First-principles data

B3P2N (P3m1) by hybrid DFT (HSE06) (remark: doubtful: it includes the strain energy of another functional's geometry) → energy of formation -0.3 eV per atom
RhSrO6I (P312) by DFT (LDA) (remark: doubtful: it includes the strain energy of another functional's geometry) → energy of formation -1.6 eV per atom
Mn4NiCo3 (Im-3m) by hybrid DFT (HSE06) → energy of formation -0.1 eV per atom
Cd4Mg2SeTe5 (P3m1) by GAM → energy of formation -0.4 eV per atom
CaPbScIn (F-43m) by optB88-vdW → energy of formation -0.4 eV per atom
Ru6AlNb2Ti3 (C2/m) by hybrid DFT (HSE06) → energy of formation -0.9 eV per atom
Li2MnSnSe4 (I-4) by SevenNet-l3i5 (machine-learned potential) → energy of formation -0.8 eV per atom
Sr3AsClBr2 (P4/mmm) by DFT (LDA) (remark: doubtful: it includes the strain energy of another functional's geometry) → energy of formation -2.1 eV per atom
Mg2GeO4 (magnesium orthogermanate) (P-3m1) by DFT (LDA) (remark: doubtful: it includes the strain energy of another functional's geometry) → energy of formation -2.6 eV per atom
Cu6Tl2SeS3 (Cm) by DFT (LDA) → energy of formation -0.3 eV per atom
GaAg2BaGe (I4mm) by DFT-PBEsol → energy of formation -0.4 eV per atom
SnGeSi (Imm2) by DFT (r2SCAN) → energy of formation 0.5 eV per atom
GaP (gallium phosphide) (P-6m2) by hybrid DFT (HSE06) (remark: doubtful: it includes the strain energy of another functional's geometry) → energy of formation 0.2 eV per atom [observed: GaP (cubic, F-43m): formation enthalpy = -102.5 kJ/mol (298 K)]
GaInLi2Te4 (I-4) by DFT-PBEsol → energy of formation -0.6 eV per atom
YV2Sn2 (I4/mmm) by LAK (remark: doubtful: it includes the strain energy of another functional's geometry) → energy of formation -0.1 eV per atom
ZnY3 (P4/mmm) by PET-OMat-S (machine-learned potential) → energy of formation -0.2 eV per atom